compound & symmetry & method & result \\
\hline
orthorhombic CaSbS$_3$ & Pnma, orthorhombic & r²SCAN & Ca 3d PDOS at E$_F$ (states/eV/Ca atom) 0.029; Sb 5s PDOS at E$_F$ (states/eV/Sb atom) 0.22; Sb 5p PDOS at E$_F$ (states/eV/Sb atom) 0.055; S 3p PDOS at E$_F$ (states/eV/S atom) 0.23 \\
ThCr2Si2-type Co$_2$BaAs$_2$ & - & r²SCAN & bulk resistivity times mean free path along the axis where the product is largest 28.7 ×10⁻¹⁶ Ω m² \\